Simulation summary

Experiment gives unstrained CeO2 (Fm-3m) a thermal conductivity of 11.5 W/(m K) (ceramic, 310.9 K, bulk density 6.20 g/cm3). When ceria (CeO<sub>2</sub>) [Fm-3m, no. 225] (+1.6% [110] uniaxial strain) is calculated with r2SCAN, the lowest zone-center optical phonon frequency (negative if imaginary) is 260.7 1/cm, the orientation-averaged phonon thermal conductivity at 300 K is 12.97 W/m·K and the Tr(κ<sub>L</sub>)/3 at 300 K with zero isotopic mass variance is 12.98 W/m·K.
When orthorhombic LuMoN<sub>3</sub> [Ama2, no. 40] is calculated with HSE06, the D<sub>calc</sub> is 7.418 g/cm^3, the ⟨d<sub>NN</sub>⟩ is 1.919 Å, the length of lattice vector a is 3.677 Å, the length of lattice vector b is 14.39 Å, the length of lattice vector c is 5.297 Å and the mean bond length between the Lu site and its 6 nearest neighbours is 2.355 Å.
When Nb3MoRu2 [Cmmm] (+0.75% biaxial strain in the (001) plane) is calculated with HSE06, the electronic DOS in a window of about ±0.2 eV centered on the Fermi energy is 0.403 states/eV per atom, the strain-induced change in total energy is 2.589 meV per atom and the mean in-plane stress σ<sub>∥</sub> (positive = tensile) is 3.591 GPa.
We ran RPA@r2SCAN on Ti2SnC [R3m] and found that its E<sub>f</sub> is -0.7 eV/atom.
When CdHgSe2 [Cm] (+0.75% biaxial strain in the (001) plane) is calculated with r2SCAN, the distance from cadmium to the furthest atom in its first coordination sphere is 2.668 Å and the ε<sub>⊥</sub> (normal to the (001) plane) is -0.945 %.
We ran MACE-MPA-0 (machine-learned potential) on tetragonal IrPtSn<sub>4</sub> [P4/mmm, no. 123] and found that its volume per atom is 23 A^3/atom.
We ran PET-OMAD-S (machine-learned potential) on ScSbO4 [Cmmm] and found that its lowest zone-center optical phonon frequency (negative if imaginary) is 61.38 1/cm, its orientation-averaged phonon thermal conductivity at 300 K is 28.74 W/m·K and its Tr(κ<sub>L</sub>)/3 at 300 K with zero isotopic mass variance is 28.90 W/m·K.
When rhombohedral Zr<sub>2</sub>SiN [R-3m, no. 166] is calculated with PBEsol, the single-crystal elastic constant C13 is 144.3 GPa, the single-crystal elastic constant C33 is 236.8 GPa, the single-crystal elastic constant C44 is 57.73 GPa, the isotropic Poisson ratio (VRH) is 0.361, the isotropic aggregate V<sub>P</sub> is 6.210 km/s and the v<sub>t</sub> (polycrystal) is 2.898 km/s.
We ran rev-vdW-DF2 on cubic MgZrPdGa [F-43m, no. 216] and found that its electronic DOS in a window of about ±0.2 eV centered on the Fermi energy is 0.412 states/eV per atom and its mean Fermi velocity ⟨v<sub>F</sub>⟩ is 5.492 10⁵ m/s.
When CaPtIn2 [Cmcm] is calculated with PET-OMat-S (machine-learned potential), the volume per atom is 23 A^3/atom.
We ran r2SCAN on orthorhombic Hf<sub>2</sub>AlN<sub>3</sub> [Immm, no. 71] and found that its volume per atom is 11 A^3/atom.
We ran PBEsol on tetragonal Ba<sub>2</sub>LaAgF<sub>8</sub> [I4/mmm, no. 139] and found that its compression modulus is 64 GPa.
When monoclinic Sc<sub>3</sub>HF<sub>2</sub>Br<sub>3</sub>I<sub>3</sub> [Cm, no. 8] is calculated with HSE06+D3(BJ), the E<sub>f</sub> is -2.2 eV/atom.
When hexagonal Cu<sub>3</sub>Sn [P6<sub>3</sub>/mmc, no. 194] (+2% biaxial strain in (0001), no Poisson relaxation) is calculated with r2SCAN, the lowest zone-center optical phonon frequency (negative if imaginary) is 79.19 1/cm.
When tetragonal MgZr<sub>6</sub>Al [P4/mmm, no. 123] is calculated with HSE06 (remark: without LO-TO splitting), the highest optical phonon frequency at Γ is 261 1/cm.
When cubic HfIrSn [F-43m, no. 216] is calculated with vdW-DF3-opt1, the volume per atom is 21 A^3/atom.